GeSb2Se4 (R3m, #160) / LDA (remark: without LO-TO splitting) / ω_max(Γ) 215 1/cm
TiW4 (R-3m, #166), (0001) slab, 13.8 Å thick film / PBEsol / DOS within ~0.2 eV of EF 0.688 states/eV per atom
alpha-cristobalite GeO2 (P41212, #92), (100) slab, 9.9 Å thick film / PBEsol / surface energy γ 0.5 J/m²
tetragonal SrTiO3 (I4/mcm), (100) surface, 11.1 Å film / PBE / E_vac − E_CBM 3.7 eV [experiment: SrTiO3 (perovskite, Pm-3m): electron affinity = 4.1 eV]
β-AgLi (Pm-3m, #221), (110) slab, 11.2 Å thick film / PBE / calculated band gap 0.0 eV
ordered InP0.5Sb0.5 (R3m, #160), (11-20) slab, 4.4 Å thick film / PBE / ionization potential (IP) 5.1 eV
BaO3Zr (I4/mcm, #140), nitrogen-on-oxygen substitution (6-fold site), x_N = 16.7% / TPSS / total spin moment per cell 1 μ_B / largest atomic spin magnetic moment 0.552 μ_B
Ge2Hf, (001) surface slab, around 9 Å in thickness / LDA / E_vac − EF 4.5 eV
ordered ZnSn0.25Si0.25Ge0.5N2 (P1, #1) / PBEsol / reciprocal of the direction-averaged inverse hole effective mass 0.540 mₑ / Zn2SnGeN4–Zn2SiGeN4 mixing energy (Pc endmembers as reference) -0.959 meV atom⁻¹
NaTl-type LiCd (Fd-3m), (111) surface, 7.8 Å film / PBEsol / DOS within ~0.2 eV of EF 0.372 states/eV per atom
Ge2SbScTe5 (P3m1, #156), neutral tellurium-site vacancy (next to 3 Sc), 36 atoms per supercell / LDA / calculated max. energy gap near EF 0.622 eV / calculated HOMO-LUMO energy gap ΔEHL 0.000 eV
ordered Cd0.25Zn0.75O (P3m1, #156), (11-20) slab, 4.9 Å thick film / HSE06@PBE / E_vac − E_CBM 4.4 eV
Ba2Co2Hf2Mg3 (P2/m, #10) / r2SCAN / DOS within ~0.4 eV of EF 0.767 states/eV per atom
O4SiTh, (110) surface slab, about 13 Å thick, with selenium in place of the outermost oxygen / r2SCAN / ionization potential (IP) 5.7 eV
2H-MoTe2 (P63/mmc, #194), 2D form, thickness of 2 layers / rVV10 (remark: doubtful) / electron effective mass m* 0.58 mₑ
HfSSe (Cm, #8) / r2SCAN (remark: doubtful) / electron effective mass m* 0.52 mₑ